DFT results

crystal, space group, case, functional, remark, substitution energy [eV]
WMoS₃Se, Cm, "Re substitutional on Mo (Re_Mo) (next to 5 S and 1 Se), 1 in 4", PBEsol, doubtful: it includes the strain energy of another functional's geometry, 1.70
Sc₅AlN₆, P2/m, "Se substitutional on N (Se_N) (site 3 of 4), 1 in 12", LDA, -, 3.83
NbSiAs, P4/nmm, "Zr substitutional on Nb (Zr_Nb), 1 in 8", PET-OMat-S (machine-learned potential), -, -0.41
Ti5Al2C3, R-3m, "Hf substituting for Ti (site 1 of 3), 1 in 20", PBE, doubtful: it includes the strain energy of another functional's geometry, 0.33